crystal; symmetry; theory; r2SCAN gap without the coupling [eV]
Ba3Al2Sb4; Pnma; r2SCAN; 0.87